crystal & space group & case & theory & remark & result \\
\hline
monoclinic Ga9Cu2Y3 & C2/m, No. 12 & neutral Va_Cu center, 28-atom supercell & r²SCAN & - & DOS within ~0.4 eV of EF 0.334 states/eV per atom \\
rhombohedral AlGa2Pt4Sr & R-3m, No. 166 & Na_Sr center, 1 out of 4 & HSE06 & - & DOS within ~0.4 eV of EF 0.303 states/eV per atom \\
tetragonal Mn2LaBSi2 & P4/mmm, No. 123 & neutral Si_Mn center, 24-atom supercell & r²SCAN & - & DOS within ~0.4 eV of EF 0.430 states/eV per atom; spin polarization near the Fermi level -9.59 %; net μ_spin per cell 15.81 Bohr magnetons; largest local magnetic moment (spin contribution) 2.489 Bohr magnetons \\
rhombohedral Ag2SrLi2P2 & R-3m, No. 166 & Si_P center, 1 out of 8 & r²SCAN & - & DOS within ~0.4 eV of EF 0.124 states/eV per atom \\
hexagonal Pt2Si3 & P63/mmc, No. 194 & Bi_Si center (6-fold site), 2.38% Bi substitution & PBEsol & - & DOS within ~0.4 eV of EF 0.302 states/eV per atom \\
monoclinic Zn7Ir5Sr & C2, No. 5 & neutral Va_Zn center (next to 4 Ir, 1 Sr and 5 Zn), 26-atom supercell & PBEsol & - & DOS within ~0.4 eV of EF 0.601 states/eV per atom \\
hexagonal GaMg2 & P-62m, No. 189 & Cd_Mg center (next to 6 Ga and 6 Mg), 1 out of 24 & r2SCAN-L & - & DOS within ~0.4 eV of EF 0.399 states/eV per atom \\
Mg4CuIn & C2/c & - & r²SCAN & - & DOS within ~0.4 eV of EF 0.353 states/eV per atom \\
hexagonal Al5GaSrBa4 & P-6m2, No. 187 & - & r2SCAN-L & - & DOS within ~0.4 eV of EF 0.655 states/eV per atom \\
tetragonal GaFe2CrC & P4/mmm, No. 123 & neutral Va_C center, 30-atom supercell & PBEsol & - & DOS within ~0.4 eV of EF 0.952 states/eV per atom; spin polarization near the Fermi level -12.35 %; net μ_spin per cell 20.94 Bohr magnetons; largest local magnetic moment (spin contribution) 1.470 Bohr magnetons \\
TaMoS4 & R3m & Bi substituting for Ta, 1 in 4 & optB86b-vdW & - & DOS within ~0.4 eV of EF 0.223 states/eV per atom \\
hexagonal Al5Co2 & P63/mmc, No. 194 & Pt_Co center (12-fold site), 1 out of 8 & PBEsol & - & DOS within ~0.4 eV of EF 0.275 states/eV per atom \\
Ta4Cr7Mo & Cmm2 & close pair & r²SCAN & - & DOS within ~0.4 eV of EF 0.950 states/eV per atom; pair binding energy (negative = bound) -0.017 eV \\
V2RhC & P63/mmc & neutral Rh vacancy, 32-atom cell & r²SCAN & - & DOS within ~0.4 eV of EF 0.741 states/eV per atom \\
PdCu3N & Pm-3m & S substituting for N, 1 in 8 & r2SCAN+rVV10 & - & DOS within ~0.4 eV of EF 0.148 states/eV per atom \\
Ta4Ti2SnPb & C2 & - & PBEsol & - & DOS within ~0.4 eV of EF 1.132 states/eV per atom; ΔE_mix vs. F4132 Ti6SnPb and F4132 Ta6SnPb 12.92 meV atom⁻¹ \\
Zr5Ge3 & P63/mcm & Cr substituting for Ge, 8.33% Cr & PBEsol & - & DOS within ~0.4 eV of EF 0.660 states/eV per atom \\
orthorhombic Sn4AgRu & Fmmm, No. 69 & neutral Ag_Sn center (site 1 of 2), 24-atom supercell & revTPSS & - & DOS within ~0.4 eV of EF 0.450 states/eV per atom \\
tetragonal BiPd6Ta & P4/mmm, No. 123 & - & vdW-DF3-opt1 & - & DOS within ~0.4 eV of EF 0.568 states/eV per atom \\
hexagonal GaRuY & P-6m2, No. 187 & neutral Va_Ga center, 36-atom supercell & HSE03 & - & DOS within ~0.4 eV of EF 0.510 states/eV per atom \\
rhombohedral CrTi3CN3 & R3m, No. 160 & Sn_Ti center (site 1 of 3), 8.33% Sn substitution & vdW-DF-cx & - & DOS within ~0.4 eV of EF 0.369 states/eV per atom; spin polarization near the Fermi level 0.76 %; net μ_spin per cell 8.353 Bohr magnetons; largest local magnetic moment (spin contribution) 2.225 Bohr magnetons \\
Hf4TaSe5Te5 & P3m1 & neutral F interstitial, 45-atom cell & HSE06+D3(BJ) & doubtful: the cells may differ in a second way, such as a distortion that only some of them made, so their differences needn't come from the stated change & DOS within ~0.4 eV of EF 0.146 states/eV per atom \\
cubic WNaCs2F6 & Fm-3m, No. 225 & - & rev-vdW-DF2 & doubtful: the average over energy may be far from the value at the Fermi level itself, and can even change the other way & DOS within ~0.4 eV of EF 0.838 states/eV per atom \\
hexagonal Pt3Mo & P63/mmc, No. 194 & - & OFR2 & - & DOS within ~0.4 eV of EF 0.790 states/eV per atom \\